Calculated properties

* BiMnSe2 (R-3m, #166): r2SCAN+rVV10 net spin moment 0.99 μ_B/atom
* LaPdIn (P-62m, #189): r²SCAN average Bader volume of La 22.9 Å^3, average Bader volume of Pd 25.2 Å^3, average Bader volume of In 24.6 Å^3